Computed values

At the PET-OMat-S (machine-learned potential) level, the (11-20) surface of CaRhSb2 in R3m (4.3 Å film) shows a surface energy of 0.65 J/m2. At the PBEsol level, a (110)-oriented surface of inverse Heusler CoMn2Ge in F-43m (8.0 Å film) (remark: doubtful) shows a density of states within about 0.2 eV of the Fermi level of 0.842 states/eV per atom and a largest spin moment on one atom of 3.126 μB. At the PET-OMAD-S (machine-learned potential) level, MgHfAs2 in R3m shows a bulk modulus of 80 GPa. According to HSE12s, a (100)-oriented surface of orthorhombic Y2Ni2Ga intermetallic in Immm (8.3 Å film) has a density of states within about 0.2 eV of the Fermi level of 0.517 states/eV per atom.